Q: What does r2SCAN give for Ni2Zr in Cmcm?
A: The electrons per atom (filled shells, Zr 4d) is 3.2, the band centre from the Fermi level (filled shells, Zr 4d) is -2.59 eV, the electrons per atom (filled shells, Ni 3d) is 8.8 and the band centre from the Fermi level (filled shells, Ni 3d) is -2.21 eV.